Computed values

With r2SCAN+rVV10//rev-vdW-DF2, we obtain for gaseous Mn2(C4H14NSi2)4 in the saturated vapor over solid Mn2(C4H14NSi2)4 (C4H14NSi2 has SMILES C[SiH](C)[N-][SiH](C)C) (P-1 molecular crystal with 1 formula unit in the primitive unit cell) (remark: the same calculation in rev-vdW-DF2 missed its lab check on differences between like compounds; melting and decomposition are ignored; the crystal's bond lengths may be wrong, to judge by measurements; a very soft mode may overstate the entropy and pressure) a vapor mole fraction y$_{i}$ at P$_{sat}$ = 1 Torr of 0.88.
With r2SCAN-D4//rev-vdW-DF2, we obtain for gaseous ZnC7H14O2 in the saturated vapor over solid Zn4(C5H9O2)4(Et)4 (C5H9O2 has SMILES [O-]CC1CCCO1) (molecular crystal, space group I41/a, 2 formula units per primitive cell) (remark: the same calculation in rev-vdW-DF2 missed its lab check on differences between like compounds; melting and decomposition are ignored; this method overstates metal-organics' vapor pressures, on average over tenfold) a vapor mole fraction y$_{i}$ at P$_{sat}$ = 1 Torr of 0.087.
With rev-vdW-DF2, we obtain for gaseous PbC9H25NOSi2 in the saturated vapor over solid Pb2(hmds)2(OiPr)2 (P-1 molecular crystal with 1 formula unit in the primitive unit cell) (remark: this method missed its lab check on differences between like compounds; melting and decomposition are ignored; this method overstates metal-organics' vapor pressures, on average over tenfold; this functional's sublimation energies depend on the pseudopotentials) a vapor mole fraction y$_{i}$ at P$_{sat}$ = 1 Torr of 0.13.
With r2SCAN+rVV10//rev-vdW-DF2, we obtain for gaseous TiC20H40O5 in the saturated vapor over solid Ti2(thd)2(OiPr)6 (molecular crystal, space group P-1, 1 formula unit per primitive cell, hypothetical packing copied from the Hf analogue, an ordered model of a disordered crystal) (remark: the same calculation in rev-vdW-DF2 missed its lab check on differences between like compounds; melting and decomposition are ignored; a very soft mode may overstate the entropy and pressure) a vapor mole fraction y$_{i}$ at P$_{sat}$ = 1 Torr of 1.
Calculations on gaseous Ta2(OiPr)8(OMe)2 in the saturated vapor over solid Ta2(OiPr)8(OMe)2 (P-1 molecular crystal with 1 formula unit in the primitive unit cell) with rev-vdW-DF2 (remark: this method missed its lab check on differences between like compounds; melting and decomposition are ignored; this method overstates metal-organics' vapor pressures, on average over tenfold; a very soft mode may overstate the entropy and pressure; this functional's sublimation energies depend on the pseudopotentials) yield a vapor mole fraction y$_{i}$ at P$_{sat}$ = 1 Torr of 0.011.
Calculations on gaseous AlC9H23N2O in the saturated vapor over solid Al2(C7H17N2O)2(Me)4 (C7H17N2O has SMILES CN(C)CC([O-])CN(C)C) (molecular crystal, P-1, 1 formula unit per primitive cell, model packing from the In analogue (not observed), disordered crystal approximated by an ordered cell) with rev-vdW-DF2 (remark: this method missed its lab check on differences between like compounds; melting and decomposition are ignored; this method overstates metal-organics' vapor pressures, on average over tenfold; this functional's sublimation energies depend on the pseudopotentials) yield a vapor mole fraction y$_{i}$ at P$_{sat}$ = 1 Torr of 0.14.
With r2SCAN-D4//rev-vdW-DF2, we obtain for gaseous CeC16H36O4 in the saturated vapor over solid Ce2(OtBu)8 (molecular crystal in the P21/c structure, primitive cell of 2 formula units) (remark: the same calculation in rev-vdW-DF2 missed its lab check on differences between like compounds; melting and decomposition are ignored; this method overstates metal-organics' vapor pressures, on average over tenfold; a very soft mode may overstate the entropy and pressure) a vapor mole fraction y$_{i}$ at P$_{sat}$ = 1 Torr of 1.